DFT results

compound & space group & case & theory & result \\
\hline
NiCuSn$_4$ & P4/mmm & - & HISS & electronic density of states near the Fermi level (within about 0.4 eV) 0.314 states/eV per atom \\
YZrAs$_2$ & C2/m & - & PBEsol & electronic density of states near the Fermi level (within about 0.4 eV) 0.398 states/eV per atom; highest zone-center phonon frequency of the computed cell 239.3 cm-1 \\
CaMgPb & Pnma & - & vdW-DF-cx & electronic density of states near the Fermi level (within about 0.4 eV) 0.202 states/eV per atom \\
ZrTiV10 & C2/m & - & LDA & electronic density of states near the Fermi level (within about 0.4 eV) 1.661 states/eV per atom \\
Sr5CaMg2Ag4 & I4/mmm & - & LDA+U & electronic density of states near the Fermi level (within about 0.4 eV) 0.764 states/eV per atom \\
Mg6NiPtPd4 & I4/mmm & +1.6% uniaxial strain along [001] & LDA & electronic density of states near the Fermi level (within about 0.4 eV) 0.302 states/eV per atom \\
ZrCo5 & F-43m & - & r2SCAN+rVV10 & electronic density of states near the Fermi level (within about 0.4 eV) 1.030 states/eV per atom; degree of spin polarisation around E$_F$ -62.08 %; largest on-site spin moment 1.877 μB \\
ReMo$_2$S$_4$SeTe & Cm & - & HSE06+D3(BJ) & electronic density of states near the Fermi level (within about 0.4 eV) 0.397 states/eV per atom \\
Ta$_3$N$_2$S & P6$_3$/mmc & - & MS1 & electronic density of states near the Fermi level (within about 0.4 eV) 0.500 states/eV per atom \\
La$_2$PdSi$_3$ & C2 & - & PBEsol & electronic density of states near the Fermi level (within about 0.4 eV) 0.497 states/eV per atom \\
LaNiPdAs$_2$ & F222 & - & HISS+SOC & electronic density of states near the Fermi level (within about 0.4 eV) 0.249 states/eV per atom; mixing energy relative to LaNi$_2$As$_2$ and LaPd$_2$As$_2$ in the I4/mmm structure 43.80 meV atom⁻¹ \\
ZrGe$_2$ & P2$_1$/m & - & PBEsol & electronic density of states near the Fermi level (within about 0.4 eV) 0.295 states/eV per atom; highest zone-center phonon frequency of the computed cell 258.1 cm-1 \\
PbCdSn$_2$TeSe$_3$ & Pmmm & - & LDA & electronic density of states near the Fermi level (within about 0.4 eV) 0.119 states/eV per atom; highest zone-center phonon frequency of the computed cell 138.5 cm-1; mixing energy relative to PbCdSn$_2$Se$_4$ and PbCdSn$_2$Te$_4$ in the Pmmm structure 13.05 meV atom⁻¹ \\
FeRu$_3$Cu$_2$Al$_6$ & I4mm & - & HSE06 & electronic density of states near the Fermi level (within about 0.4 eV) 0.227 states/eV per atom \\
Nb$_2$Ir$_3$Pt$_3$ & Fmmm & - & LDA (VWN) & electronic density of states near the Fermi level (within about 0.4 eV) 0.605 states/eV per atom \\
Sc$_2$AsSe & C2/m & - & SG4 & electronic density of states near the Fermi level (within about 0.4 eV) 0.396 states/eV per atom \\